Calculated properties

1. clean β-Ga2O3(010) surface, C atom (in CH3; bonded to 3 H, and to Ga of the surface) of reacted AlMe2(OiPr) (split into C4H10AlO (on Ga and O) and CH3 (on Ga)), coverage 0.73 per nm²: PBEsol ΔSCF on r2SCAN+rVV10 geometries (remark: not checked against measurements; the surface is metastable, as it has a lower form; other products may be lower) C 1s CLS (reference: C bonded to 3 H and Al in AlMe2(OiPr) gas) -0.11 eV
2. glassy InGaZnO4, Ga atom (bonded to 5 O; 3.16 Å from the defect) at an O vacancy with one H 2.3 Å away (charge -1; as H on metal; the missing O was bonded to 3 In and 1 Ga; the metals nearest to the vacant site are In at 1.9 Å, In at 1.9 Å, Ga at 2.1 Å, In at 2.6 Å and Ga at 3.6 Å): HSE06 on r2SCAN geometries (remark: such values missed their lab check; a learned potential made the glass; it may ionize in a larger cell; metals trap two of the electrons, and in HSE06 such forms are almost never as stable as charge +1) quadrupole interaction constant C_Q of the ⁷¹Ga nucleus -22.5 MHz